First-principles data

We ran HSE06 on r²SCAN geometries on an H atom (neighbours In at 2.18 Å (which has 5 O); nearest O at 2.67 and 2.68 Å; H at 0.884 Å) at an O vacancy holding two H (charge +1; as H2; the missing O was bonded to 2 In, 1 Ga and 1 Zn; nearest metals Zn at 2.2 Å, Ga at 2.3 Å, In at 2.6 Å, In at 2.6 Å and Ga at 3.2 Å) in low-density a-InGaZnO<sub>4</sub> (ρ = 4.75 g/cm³) (remark: not checked against measurements; a learned potential made the glass; this form is never the stable one in HSE06) and found that its Fermi contact term of the ¹H hyperfine interaction is 263 MHz, its ¹H HFCC (smallest-magnitude principal component) is 257 MHz, its principal value of A(¹H) with the second-largest magnitude is 260 MHz and its largest-magnitude eigenvalue of the ¹H hyperfine matrix is 272 MHz.